First-principles data

| crystal | system | theory | remark | nuclear quadrupole interaction constant C_Q(¹¹⁵In) [MHz] |
|---|---|---|---|---|
| a-In–Ga–Zn–O with cation ratio In:Ga:Zn = 3:2:1 | In atom (bonded to 5 O; 3.04 Å from the defect) at interstitial H (charge +1; as a hydroxyl; nearest metals In at 2.6 Å, In at 2.6 Å, Ga at 2.6 Å, Ga at 2.7 Å and In at 3.0 Å) | LAK on r²SCAN geometries | such values missed their lab check, which had only other elements; a learned potential made the glass | 229 |